DFT results

Q: What does DFT (PBEsol) give for neutral antisite Zr on the Hf sublattice in ZrHfSr2O6 (space group No. 127) (relative to the pure elements, supercell of 40 atoms) (remark: doubtful: it includes the strain energy of another functional's geometry)?
A: The formation energy is 0.44 eV.

Task: estimate the optB88-vdW result for neutral antisite W on the Te sublattice in WNbS2Te2 (space group No. 187) (relative to the pure elements, supercell of 24 atoms) (remark: doubtful: it includes the strain energy of another functional's geometry).
Answer: formation energy 2.28 eV

Q: What does MACE-MPA-0 (machine-learned potential) give for a neutral Zn vacancy in ZnMg3S4 (space group No. 65) (relative to the pure elements, supercell of 32 atoms)?
A: The formation energy is 2.68 eV.

Task: estimate the rev-vdW-DF2 result for a neutral Ge vacancy (site 1 of 3) in SnGe3Se4 (space group No. 6) (relative to the pure elements, supercell of 32 atoms).
Answer: formation energy 1.49 eV

Task: estimate the optB88-vdW result for a neutral Bi vacancy (site 2 of 5) in Bi5SbTe6 (space group P3m1) (36-atom cell, from the pure elements) (remark: doubtful: it includes the strain energy of another functional's geometry).
Answer: formation energy 1.55 eV

Task: estimate the PET-OMAD-S (machine-learned potential) result for neutral H in an interstitial position in TiZr3N4 (space group No. 47) (relative to the pure elements, supercell of 32 atoms).
Answer: formation energy 1.28 eV

Task: estimate the PBE+D3 result for a neutral O vacancy (next to 2 Mg and 4 Zn) in MgZn3O4 (space group Pm-3m) (32-atom cell, from the pure elements) (remark: doubtful: the cell isn't fully relaxed).
Answer: formation energy 4.70 eV

Task: estimate the SCAN result for neutral H in an interstitial position in 4H-tin diselenide ((0001) biaxial strain ε = -3%, 24-atom cell, Se-rich limit) (remark: doubtful: it includes the strain energy of another functional's geometry).
Answer: formation energy 0.87 eV

Task: estimate the DFT (PBE) result for a neutral P vacancy (site 4 of 6) in Al2Ga3InP6 (space group No. 156) (relative to the pure elements, supercell of 36 atoms).
Answer: formation energy 3.48 eV

Q: What does DFT (PBE) give for a neutral H interstitial in spinel MgGa2O4 (space group Fd-3m) (28-atom cell, from the pure elements) (remark: doubtful: it includes the strain energy of another functional's geometry)?
A: The formation energy is 3.38 eV.

Q: What does PBE+rVV10L give for a neutral Sc interstitial in InScO3 (space group P63/mmc) (30-atom cell, from the pure elements) (remark: doubtful: it includes the strain energy of another functional's geometry)?
A: The formation energy is 0.91 eV.

Task: estimate the LAK result for a neutral Cd vacancy (site 5 of 6) in Cd6S3Se2Te (space group No. 8) (relative to the pure elements, supercell of 36 atoms) (remark: doubtful: it includes the strain energy of another functional's geometry).
Answer: formation energy 3.35 eV